DFT results

With binary-encounter-Bethe (BEB) theory on Hartree-Fock orbitals with an ωB97M-V threshold, we obtain for gaseous Hf(OEt)4 (name: tetraethoxohafnium) (remark: not checked against measurements; Hartree-Fock's electronic state may differ from DFT's) a rate coefficient for ionization by electron impact (Maxwell–Boltzmann distribution, k_BT_e = 2 eV) of 4.9e-16 m³/s, a rate coefficient for ionization by electron impact (Maxwell–Boltzmann distribution, k_BT_e = 3 eV) of 4.4e-15 m³/s, a rate coefficient for ionization by electron impact (Maxwell–Boltzmann distribution, k_BT_e = 5 eV) of 3.2e-14 m³/s and a rate coefficient for ionization by electron impact (Maxwell–Boltzmann distribution, k_BT_e = 10 eV) of 1.9e-13 m³/s.
Calculations on the gas-phase dissociative electron attachment e⁻ + HfCpBr2 → HfCpBr⁻ + Br with PBE0-D3(BJ)//ωB97X-D3(BJ) (remark: not checked against measurements) yield a thermodynamic threshold (T = 0 K) of 3.94 eV.
With PBE0-D3(BJ)//ωB97X-D3(BJ), we obtain for the gas-phase dissociative ionization e⁻ + MoCpCl(CO) → MoCl(CO) + Cp⁺ + 2 e⁻ (remark: not checked against measurements) a thermodynamic threshold (T = 0 K) of 11.96 eV.
With r2SCAN on PBEsol geometries, we obtain for W randomly substituted for Ta in TaC (tantalum carbide) (Fm-3m) (24% of Ta sites, equivalent to 12.0 per 100 total lattice sites) a g(EF), electronic density of states per atom at the Fermi level of 0.30 states/(eV atom).
Calculations on the Al surface vacancy at the fcc Al (311) surface (larger simulation cell, 132 sites, ideal bulk termination) with r2SCAN (remark: not checked against measurements) yield an energy of formation relative to the bulk of 0.25 eV.
Calculations on the ligand transfer F* + GeCl4 → Cl* + GeFCl3, which hands Cl to a top Hf atom (originally bonded to 6 F) on HfF₄ (100) surface (surface area of 1.52 nm² per cell) with transition-state theory on r2SCAN+rVV10 (remark: this method missed its lab check on barriers; the products lie above the transition state) yield a log10 r (r in s⁻¹ per free site) from the gas phase at 1 Torr, 150 °C of -1.0, a log10 r (r in s⁻¹ per free site) from the gas phase at 1 Torr, 250 °C of -0.8, a log10 r (r in s⁻¹ per free site) from the gas phase at 1 Torr, 350 °C of -0.6, a log10 of the unimolecular rate constant in s⁻¹ at 150 °C, adsorbed state to transition state of 3.9, a log10 of the unimolecular rate constant in s⁻¹ at 250 °C, adsorbed state to transition state of 5.4 and a log10 of the unimolecular rate constant in s⁻¹ at 350 °C, adsorbed state to transition state of 6.4.
Calculations on the reaction O-H* + Ru(EtCp)2 → O-Ru(EtCp)* + EtCpH (Ru(EtCp)2 = bis(ethylcyclopentadienyl)ruthenium) at a full inhibitor layer of trimethoxy(propyl)silane (bound by Si(nPr)(OMe)3 + H* → SiC5H13O2* + CH4O; 2.0 per nm²), less one molecule per cell, on native oxide of tungsten, modeled as amorphous WO₃ with 4.1 OH per nm² (lateral cell area 1.46 nm², under 10 Pa of gas) with transition-state theory on optB88-vdW//r2SCAN+rVV10 (remark: not checked against measurements; one patch of a glass that a learned potential made; with estimated vibrations) yield an Arrhenius activation energy for product desorption into the gas phase at 250 °C of 1.02 eV and a log10 of the rate coefficient for desorption of the gaseous product in s⁻¹ at 250 °C of 9.8.
With RPBE ΔSCF on r2SCAN+rVV10 geometries, we obtain for a surface Cu atom (bonded to 9 Cu, and to O of the adsorbate; 0.1 Å above the adsorbate-free surface's top heavy atom; one of 5 alike) beside reacted Ge(OMe)4 (split into C3H9GeO3 (on Cu) and CH3O (on Cu)) on bare Cu(111) (coverage 1.14 per nm²) (remark: its lab check passed, but had no case like this; other products may be lower) a binding energy of the Cu 2p3/2 photoemission line (zero at the Fermi level, calibrated using one measured line) of 932.46 eV and an EB(Cu 2p3/2) − EB(substrate Cu 2p3/2) of -0.35 eV.
With PBEsol ΔSCF on r2SCAN geometries, we obtain for Al on Si's site next to S on Si's site in diamond cubic Si (Fd-3m) (charge +1, atom: Al with 3 Si at 2.41 to 2.42 Å and 1 S at 2.49 Å, part of the defect) (remark: such values missed their lab check, which had only other elements; one k-point can split like atoms by about 0.3 eV) an Al 2p core-level shift with respect to Al_Si in the -1 charge state of 1.50 eV.
With r2SCAN + a Boltzmann size-effect model, we obtain for B2 GaRu ((111) surface orientation, in-plane transport direction orthogonal to [10-1], no grain boundaries, purely diffuse surface scattering) (remark: not checked against measurements; its bulk resistivity comes from a calculation that missed its lab check) a thin-film resistivity at 295 K and 5 nm thickness of 16.6 μΩ-cm, a thin-film resistivity at 295 K and 10 nm thickness of 13.4 μΩ-cm and a thin-film resistivity at 295 K and 20 nm thickness of 11.7 μΩ-cm.
Calculations on monoclinic (P21/c) HfO2 with Sc on 6.25% of the cation sites, compensating vacancies on 1.56% of the O sites and uncompensated vacancies on 3.12% of the O sites (stress-free, one quasi-random Hf30Sc2O61 cell) with r2SCAN+rVV10 yield a density ρ of 9.766 g/cc and an effective polar phonon wavenumber of 351 cm-1.
With RPBE, we obtain for a 3-atom Ru cluster on Pt(111) (lowest form found, unreacted with the surface) (remark: the same calculation in r2SCAN+rVV10 missed its lab check; its magnetic state differs between methods) an island binding energy per atom with respect to well-separated adatoms (> 0 if bound) of 0.43 eV, a ΔE for detaching one adatom to infinite separation on the surface of 0.79 eV, a formation energy per metal atom (reference: bulk metal) of 1.48 eV and a binding energy per atom relative to free atoms (positive = bound) of 4.50 eV.
With ωB97M-V//ωB97X-D3(BJ), we obtain for the gas-phase dissociative ionization e⁻ + SiH2MeCl → SiH2Cl⁺ + CH3 + 2 e⁻ (remark: not checked against measurements) a thermodynamic threshold (T = 0 K) of 11.69 eV.
With ωB97M-V//r2SCAN+rVV10, we obtain for the ligand transfer F* + Si(CH3)4 → CH3* + SiF(CH3)3, which hands CH3 to a top In atom (originally bonded to 3 O and 3 F) on fluorinated bixbyite In2O3(111), with 3.4 F per nm² (1.78 nm² cell) (remark: not checked against measurements) an adsorption energy of the reactant in the initial state, negative when bound of -0.40 eV, an E_rxn, isolated reactants to isolated products of 0.34 eV, an energy of reaction from the isolated reactants to the adsorbed products, without desorption of -0.37 eV and a desorption energy of the product molecule of 0.72 eV.
Calculations on the gas-phase reaction HfCl3(NHtBu) → HfCl3 + NHtBu with CCSD(T)//PBE0-D3(BJ) (remark: not checked against measurements) yield a BDE at 298 K of 438.8 kJ/mol.
Calculations on gaseous ZnEt(NCO)⁺ (doublet, cation of: ethyl(isocyanato)zinc) with ωB97X-D3(BJ) yield a Zn–C interatomic distance (central atom to ligand) of 2.119 Å, a Zn-N internuclear distance of 1.775 Å and a bond angle ∠(C–Zn–N) of 174 °.